Computed values

compound & symmetry & system & functional & remark & result \\
\hline
Mg2TiIr5B2 & P4/mbm & Ta substituting for Ti, 1 in 4 & HSE06 & - & D(E) averaged from about 0.4 eV below to about 0.4 eV above E_F 0.145 states/eV per atom \\
Ti5Si3 & P63/mcm & Au substituting for Ti (15-fold site), 1 in 20 & PBEsol & - & D(E) averaged from about 0.4 eV below to about 0.4 eV above E_F 0.708 states/eV per atom \\
A15 wolfram & - & - & r2SCAN-L & - & D(E) averaged from about 0.4 eV below to about 0.4 eV above E_F 0.408 states/eV per atom \\
Cr2Mo3W3N8 & P3m1 & - & r2SCAN & - & D(E) averaged from about 0.4 eV below to about 0.4 eV above E_F 0.493 states/eV per atom; G_Hill 232.1 GPa; Young's modulus (Voigt–Reuss–Hill average) 576.6 GPa; elastic tensor component C11 661.9 GPa; elastic tensor component C12 213.9 GPa; elastic tensor component C13 206.9 GPa \\
Zn2AuTi & Fm-3m & neutral Au-on-Zn antisite (Au_Zn), 32-atom simulation cell & v2-sregTM & - & D(E) averaged from about 0.4 eV below to about 0.4 eV above E_F 0.739 states/eV per atom \\
Al3RuTa2 & P63/mmc & neutral Ta-on-Ru antisite (Ta_Ru), 36-atom simulation cell & PBEsol & - & D(E) averaged from about 0.4 eV below to about 0.4 eV above E_F 0.651 states/eV per atom \\
Bi4SeS2 & R-3m & - & r2SCAN+D4 & - & D(E) averaged from about 0.4 eV below to about 0.4 eV above E_F 0.176 states/eV per atom \\
SnGe6Si & Cm & neutral Sn monovacancy (V_Sn) (next to 2 Ge and 2 Si), 32-atom simulation cell & r2SCAN & - & D(E) averaged from about 0.4 eV below to about 0.4 eV above E_F 0.145 states/eV per atom \\
Mo2W5Nb & I4/mmm & neutral Mo-on-Nb antisite (Mo_Nb), 32-atom simulation cell & r2SCAN & - & D(E) averaged from about 0.4 eV below to about 0.4 eV above E_F 0.427 states/eV per atom \\
AlCo3Y2Ge4 & P-4m2 & - & r2SCAN & - & D(E) averaged from about 0.4 eV below to about 0.4 eV above E_F 0.553 states/eV per atom; spin polarisation of the electronic states near the Fermi level -20.97 %; maximum site-projected spin moment 1.152 μ_B \\
Sc6RuP2 & P31m & neutral H interstitial, 27-atom cell & PBEsol & - & D(E) averaged from about 0.4 eV below to about 0.4 eV above E_F 0.945 states/eV per atom \\
TaW2VS8 & P3m1 & neutral O interstitial (O_i), 36-atom simulation cell & r2SCAN+D3(BJ) & - & D(E) averaged from about 0.4 eV below to about 0.4 eV above E_F 0.229 states/eV per atom; spin polarisation of the electronic states near the Fermi level -22.36 %; total spin magnetic moment of the cell 4.109 μ_B; maximum site-projected spin moment 0.977 μ_B \\
Nb3Ca2O8 & C2/m & Sb substituting for Nb (Sb_Nb) (site 2 of 2), 1 of 6 replaced & PBEsol & - & D(E) averaged from about 0.4 eV below to about 0.4 eV above E_F 0.257 states/eV per atom \\
Cr2PdTe4 & I41/amd & Ti substituting for Cr (Ti_Cr), 1 of 8 replaced & HSE06 & - & D(E) averaged from about 0.4 eV below to about 0.4 eV above E_F 0.369 states/eV per atom; spin polarisation of the electronic states near the Fermi level -11.45 %; total spin magnetic moment of the cell 19.92 μ_B; maximum site-projected spin moment 3.327 μ_B \\
Mg7Au2In & I4/mmm & neutral Mg vacancy (2-fold site), 50-atom cell & HSE06 & doubtful: a label or description may not fit the structure that was computed & D(E) averaged from about 0.4 eV below to about 0.4 eV above E_F 0.338 states/eV per atom \\
NiPt3Fe8 & Pmmm & - & r2SCAN & - & D(E) averaged from about 0.4 eV below to about 0.4 eV above E_F 0.649 states/eV per atom; spin polarisation of the electronic states near the Fermi level -64.08 %; maximum site-projected spin moment 3.179 μ_B \\